Calculated properties

Q: What does r2SCAN ΔSCF give for an In atom (with a share of the trapped electrons; neighbours O at 2.16, 2.24, 2.28, 2.31 and 2.34 Å; nearest metal In at 3.15 Å; 1.87 Å from the defect) at an O vacancy (charge 0; the missing O was bonded to 4 In; nearest metals In at 1.8 Å, In at 1.9 Å, In at 1.9 Å, In at 3.6 Å and In at 3.7 Å) in amorphous 5:1:3 indium-gallium-zinc oxide (remark: not checked against measurements; a learned potential made the glass)?
A: The indium 3d core-level binding energy minus its mean value in the film without defects is -0.13 eV.

Task: estimate the PBEsol ΔSCF on r2SCAN+rVV10 geometries result for a C atom (bonded to 3 H and C; one of 8 alike) of intact adsorbed Ti(OiPr)4 on bare Ru(0001) (coverage 0.63 per nm²) (remark: its lab check passed, but had no case like this).
Answer: E_B(C 1s) (E_F = 0, calibrated to one experimental line) 284.84 eV

Task: estimate the HSE06 ΔSCF result for a Ga atom (bonded to 3 O at 1.88 to 2.10 Å and 1 Zn at 2.46 Å; 1.4 Å from the defect's centre; 2.7 Å into the amorphous InGaZnO4 from the interface) at an O vacancy (charge 0; 3.9 Å into the amorphous InGaZnO4 from the interface) in a stack of amorphous Al2O3 film on amorphous InGaZnO4 (remark: atoms' shifts narrowly missed their lab check; one small model of the interface; includes a wider rearrangement of the stack).
Answer: Ga 2p BE shift vs. the same atom without the defect -1.08 eV

Task: estimate the r2SCAN+rVV10 result for the band of the Hf-Cl stretch of Cl bonded to Hf (mixed with the motion of the slab's own bonds; the lower in wavenumber of 2 such; 2 modes per cell) at the reacting site before the step HfCl3* → HfCl2* + Cl* (earlier: HfCl4 dissociates at its bond to Cl) on bare buckled-dimer Si(100)-p(2×2) surface (cell area 1.2 nm²).
Answer: mean bond length ⟨r⟩ of the stretching bonds 2.358 Å and longitudinal Cartesian force constant between the bonded atoms 11.2 eV/Å²

Task: estimate the G0W0@ωB97X-D3(BJ)//ωB97X-D3(BJ) result for gaseous SnCl4(NCMe) (name: (acetonitrile)tetrachlorotin) (remark: not checked against measurements).
Answer: ionisation energy of occupied level 14, counted from the highest, degenerate levels grouped 26.1 eV and ionisation energy of occupied level 15, counted from the highest, degenerate levels grouped 29.9 eV

Task: estimate the r2SCAN+rVV10 result for the reaction Zn-O-H* + ZrCl4 → Zn-O-ZrCl3* + HCl (next cycle's ligand exchange; following O-H* + ZnMe2 → O-ZnMe* + CH4 and then O-ZnMe* + H2O → O-Zn(OH)* + CH4; the grafted Zn is bonded to one O and one OH of the surface) on (101) face of α-cristobalite (SiO2) bearing 4.9 single silanols (≡Si–OH) per square nanometre (1.63 nm² supercell).
Answer: d(Zr–O) of the new bond in the product 1.83 Å

Q: What does RPBE on r2SCAN geometries give for a knocked-on silicon atom in disilicon dinitride oxide (in sinoite (c < b < a), an atom bonded to 3 N and 1 O in a 200-atom cell at 0 K, recoiling along [-1 0.3 -0.33], 23° off-bond, 0.6 Å from the O atom 1.5 Å ahead, one 32.6 eV recoil event) (remark: not checked against measurements)?
A: The excess energy of the relaxed damaged cell over the undamaged cell is 6.71 eV.

Q: What does DFT (r2SCAN) give for nickel at the [1-10] tilt Σ11 (332) symmetric coincidence-site-lattice grain boundary in FCC Cu (1 solute atom per 1.20 nm²) (remark: only its sign was checked against measurements)?
A: The Δ(2γ_int) per solute atom in the Rice-Wang model, solute at its most stable site on either fracture surface (negative = embrittling) is 0.01 eV and the change in work of separation per unit area (solute at its most stable site on either fracture surface) is 0.00 J/m2.

Q: What does DD-PBE0 give for H_i defect in amorphous In-Sn oxide, cation ratio In:Sn = 9:1 (153-atom model no. 2) (remark: a learned potential made the glass; the activation energy is too high, to judge by measurements on In-Ga-Zn oxides)?
A: The long-range migration barrier from the lowest-energy site, charge state +1 is 1.08 eV.

Task: estimate the RPBE//r2SCAN+rVV10 result for the etch step (*N)2(*NH)Si(OH) + H2O(g) + H2O(g) → (*N)2Si(OH)2···*NH2 + H2O(g) (H2O adding across the Si-N back bond (to *NH), with a second H2O as the proton's relay) on amorphous Si3N4 with NH2 and NH surface densities of 4.3 and 4.3 nm⁻² (reacting Si with initial Si–O 1.64 Å and Si–N 1.71, 1.79 and 1.86 Å, 1.16 nm² supercell) (remark: not checked against measurements; one patch of a glass that a learned potential made; one site of one small amorphous model; the surface is metastable, as it has a lower form).
Answer: pre-reaction coadsorption energy of the two molecules (negative values indicate binding) -0.54 eV

Task: estimate the r2SCAN+rVV10 result for one Kr atom in a-HfAl2O5 (guest stationary in the most stable position of one cell, its centre 0.64 Å from the nearest atom of the empty glass, nearest guest–host pair Kr–Al at 2.62 Å) (remark: a learned potential made the glass; bonds of the glass change).
Answer: QTAIM charge of Kr 0.00 e, maximum displacement magnitude among the glass matrix atoms 2.81 Å, glass strain energy 0.67 eV and residual network strain energy once the penetrant is removed 0.14 eV

Q: What does hybrid DFT (HSE06) give for interstitial H adjacent to a C vacancy in carbon (Fd-3m, No. 227) (net magnetization 1 μB (q = 0), 2 μB (q = -1)) (remark: may be a broken-symmetry spin state; such values missed their lab check)?
A: The energy released on relaxing charge state 0 from the equilibrium geometry of charge state -1 to its own is 0.11 eV, the HR factor, q = 0, starting at the q = -1 geometry is 1.3, the effective mode energy in charge state 0, one-dimensional 0/-1 configuration coordinate is 87 meV, the energy released on relaxing charge state -1 from the equilibrium geometry of charge state 0 to its own is 0.10 eV, the HR factor, q = -1, starting at the q = 0 geometry is 1.2 and the effective mode energy in charge state -1, one-dimensional 0/-1 configuration coordinate is 85 meV.

Q: What does PBEsol on HSE06 geometries give for a Si substitutional on Hf adjacent to a C substitutional on O in HZO (Pc, No. 7) (polar orthorhombic phase, Hf and Zr in alternate (001) planes, charge -1, spin 1/2, on the O site with 2 Hf and 2 Zr at a mean 2.19 Å, about C1 symmetry, nucleus: Zr with 6 O at 2.04 to 2.28 Å and 1 C at 2.33 Å, 2.33 Å from the atom with the most spin) (remark: this charge is never the stable one)?
A: The ⁹¹Zr quadrupole coupling constant C_Q is -16.1 MHz and the site spin magnetisation (Voronoi-cell integration) is 0.060 electrons.

Task: estimate the PBEsol with spin-orbit coupling result for a GaInSeTe2 monolayer of the α-In2Se3 structure type, stacked Te-Ga-Se-In-Te upward from the bottom (top-tetrahedral reversed form strained to the lattice of the bottom-tetrahedral polar form) (remark: not checked against measurements).
Answer: E_VBM(Γ) − E_vac (top side) -4.673 eV and conduction band edge position E_c relative to the upper vacuum level, at 0.95 of the way from the zone center to M -4.111 eV

Task: estimate the PBEsol at r2SCAN's lattice result for interstitial F adjacent to a P substitutional on Si in 4H-silicon carbide (P6_3mc, No. 186) (polytype 4H, total charge Q = 0, local symmetry Cs) (remark: further local modes may be missing).
Answer: mean separation of the defect's phosphorus atom from 4 neighbouring carbon atoms 1.833 Å and mean separation of the defect's fluorine atom from 3 neighbouring silicon atoms 1.882 Å

Q: What does r2SCAN+rVV10 give for a shorted capacitor of wurtzite Zn0.67Mg0.33O (0001) between N-ended MoN(0001) electrodes (8 cation planes thick, ordered alloy with zigzag chains of the rarer cation, NiAs-type MoN strained to fit the film, abrupt single-domain model) (remark: not checked against measurements)?
A: The mean out-of-plane polar cation–anion off-centring in the bulk material is 0.61 Å.